Calculated properties

crystal  case  functional  remark  result
bare Ru(0001)  C atom (in C2H6Pt; bonded to 3 H and Pt; one of 2 alike) of reacted Pt(MeCp)Me3 (split into C2H6Pt (on Ru), C6H7 (on Ru) and CH3 (on Ru)), coverage 0.99 per nm²  PBEsol ΔSCF on r²SCAN+rVV10 geometries  not checked against measurements; other products may be lower  C 1s BE shift (adsorbate-free surface WF added, ref. C bonded to 3 H and Pt in MeCpPtMe3 gas) -0.79 eV
α-quartz SiO2(10-10) with 7.6 vicinal silanols per nm²  C atom (in C3H9Si; bonded to 3 H and Si; one of 3 alike) of the adsorbed product of the step O-H* + SiMe3(NMe2) → O-SiMe3* + HNMe2, coverage 0.76 per nm²  r²SCAN ΔSCF on r²SCAN+rVV10 geometries  not checked against measurements; the product may have lower forms  C 1s core-level shift (CLS) from the C site with 3 H and one Si as nearest neighbors in an isolated DMATMS molecule -0.20 eV; initial-state term of the carbon 1s core-level shift (CLS), taking carbon bonded to 3 H and Si in an isolated (CH₃)₃SiN(CH₃)₂ molecule as zero 0.47 eV; electronic relaxation component of the C 1s core-electron binding energy (CEBE) shift from C coordinated by 3 H and one Si in gas-phase N,N-dimethyltrimethylsilylamine -0.67 eV
clean α-Al$_{2}$O$_{3}$(0001)  C atom (bonded to 2 H, O and C) of intact adsorbed EtOH, adsorption density 0.73 nm⁻²  HSE06 ΔSCF on r²SCAN+rVV10 geometries  not checked against measurements  core-level C 1s binding-energy shift (relative to C bonded to 2 H, O and C in gaseous EtOH) 0.28 eV